| Formula | Space group | System | Theory | Remark | Result | experiment |
|---|---|---|---|---|---|---|
| α-quartz germanium dioxide | - | - | HSE06 | - | calculated minimum vertical band gap 4.973 eV | band gap 6.6 eV (hexagonal, quartz type) |
| Co2NiSi6 | P-3m1 | neutral Ni-on-Si antisite (next to 1 Co and 3 Ni), 36-atom cell | PBEsol | - | near-Fermi-level density of states (DOS, window half-width ≈ 0.4 eV) 0.359 states/eV per atom | - |
| BiSbTeSe2 | R3m, #160 | - | PET-OMat-S+D3(BJ) (machine-learned potential) | - | polycrystalline shear modulus in the Voigt-Reuss-Hill approximation 17.07 GPa; isotropic Young's modulus in the Voigt–Reuss–Hill (VRH) scheme 43.73 GPa; elastic stiffness constant C11 73.83 GPa; elastic stiffness constant C12 25.74 GPa; elastic stiffness constant C13 25.05 GPa; elastic stiffness constant C33 30.95 GPa | - |
| Sn3SiGeC3 | P3m1, #156 | atomically thin sheet, thickness of 2 layers | rev-vdW-DF2 | - | density of states at the Fermi level 0.193 states/eV per atom | - |
| delta-titanium nitride | - | neutral interstitial oxygen atom, cell size N_atoms = 32 | RPBE | - | near-Fermi-level density of states (DOS, window half-width ≈ 0.4 eV) 0.427 states/eV per atom | - |
| hexagonal sodium antimonide | - | (0001) surface, 4.8 Å thick | PBE+D3(BJ) | doubtful: it includes the strain energy of another functional's geometry | γ_surf 0.42 J m-2 | - |
| LiNbS3 | R3c | - | PBE | doubtful: the cell is unstable against strain in DFT | elastic stiffness constant C11 78.17 GPa; elastic stiffness constant C12 30.75 GPa; elastic stiffness constant C13 28.72 GPa; elastic stiffness constant C33 77.54 GPa; elastic stiffness constant C44 -3.70 GPa | - |
| ordered LiTa0.5Nb0.5O3 | Amm2, #38 | - | PBEsol | without LO-TO splitting | highest Γ-point phonon frequency 879 cm⁻¹ | - |
| BaSr3S4 | Pm-3m | - | PET-MAD-S 1.6 (machine-learned potential) | - | bulk modulus 51 GPa | - |
| ordered Li2Ga2AlSn0.5Ge0.5 | Cm, #8 | - | PET-OMat-S (machine-learned potential) | - | bulk modulus 44 GPa | - |
| WO3 | Pm-3m | F substituting for O, 1 in 24 | RPBE | doubtful: it includes the strain energy of another functional's geometry | substitution energy -1.60 eV | - |
| Bi2Sb2SeTe5 | Cm | sheet, 2 layers | PBE+D3(BJ) | - | cleavage energy 0.45 J m-2 | - |